Computed values

ZrNbTiN$_{3}$ (P-3m1) by SevenNet-l3i5 (machine-learned potential) => shear modulus (Hill average) 128.0 GPa, Young's modulus (Hill average) 331.5 GPa, elastic constant C11 471.8 GPa, elastic constant C12 183.7 GPa, elastic constant C13 165.6 GPa, elastic constant C33 456.6 GPa
ordered Sr$_{0.25}$Ca$_{0.75}$Ge (Cm) by DFT-PBEsol => formation energy -0.69 eV/atom